Simulation summary

The (110) face of AlFeO4 (I41md) (8.7 Å film) was studied in HSE06 (remark: not the ground state), where its magnetic moment equals 0.50 Bohr magnetons per atom.
MnNSc3 (R-3c) was studied in MVS, where its magnetic moment equals 0.92 Bohr magnetons per atom.
The (110) face of CoPt3 (P4/mmm) (7.7 Å film) was studied in LDA (remark: doubtful), where its magnetic moment equals 0.67 Bohr magnetons per atom.
Within PBEsol, Fe3Pt4Ni2 (C2/m) is found to have a magnetic moment of 1.24 Bohr magnetons per atom.
Ga2GdPd2Si (Cmmm) was studied in PBEsol, where its magnetic moment equals 1.16 Bohr magnetons per atom.
The (100) surface of Co4PtNi8 (C2/m) (7.8 Å film) was studied in HSE12s (remark: doubtful: the cells may be in different spin or electronic states, so their differences needn't come from the stated change), where its magnetic moment equals 1.32 Bohr magnetons per atom.
Within PBEsol+SOC, DyGe2Mn2 (I4/mmm) is found to have a magnetic moment of 1.70 Bohr magnetons per atom.
RhPt2CuNi4 (I4/mmm) was studied in r2SCAN+rVV10, where its magnetic moment equals 0.57 Bohr magnetons per atom.